Computed values

When a neutral Pb atom on Si's site in H-terminated Si(001)-(2×1) under −3.0% biaxial strain (A_cell = 2.22 nm²) is calculated with rev-vdW-DF2//r2SCAN+rVV10 (remark: r2SCAN+rVV10 missed its lab check), the segregation energy from the ninth atomic layer to the sixth atomic layer (negative if favourable) is -0.02 eV. When a neutral P atom on Si's site in Si(001)-2x1:H (in-plane supercell area 2.36 nm²) is calculated with RPBE//r2SCAN+rVV10 (remark: r2SCAN+rVV10 missed its lab check), the E(layer 6) − E(layer 9) is 0.01 eV and the segregation energy from the ninth atomic layer to the top atomic layer, with that site's H gone to the gas as ½ H2 (negative if favourable) is -0.78 eV. When a neutral P atom on Ge's site in 2×1-reconstructed clean Ge(001) (in-plane supercell area 1.28 nm²) is calculated with RPBE//r2SCAN+rVV10 (remark: r2SCAN+rVV10 missed its lab check), the E(layer 6) − E(layer 9) is -0.13 eV. We ran HSE06-D3(BJ)//r2SCAN+rVV10 on a neutral C atom on Si's site in Cl-covered Si(001)-2×1 (2.36 nm² cell) (remark: r2SCAN+rVV10 missed its lab check) and found that its E(layer 6) − E(layer 9) is -0.03 eV. We ran RPBE//r2SCAN+rVV10 on a neutral As atom on Si's site in H-terminated Si(001)-(2×1) under +3.0% in-plane strain (in-plane supercell area 2.51 nm²) (remark: r2SCAN+rVV10 missed its lab check) and found that its E(layer 6) − E(layer 9) is -0.01 eV and its segregation energy from the ninth atomic layer to the top atomic layer, with that site's H gone to the gas as ½ H2 (negative if favourable) is -0.91 eV. We ran r2SCAN+rVV10 on a neutral Sb atom on Si's site in clean Si(001)-2×1 with +1.5% in-plane biaxial strain (in-plane supercell area 2.44 nm²) (remark: this method missed its lab check) and found that its E(layer 6) − E(layer 9) is -0.13 eV. We ran RPBE//r2SCAN+rVV10 on a neutral Ge atom on Si's site in H-terminated Si(001)-(2×1) under +1.5% in-plane strain (in-plane supercell area 2.44 nm²) (remark: r2SCAN+rVV10 missed its lab check) and found that its E(layer 6) − E(layer 9) is 0.00 eV.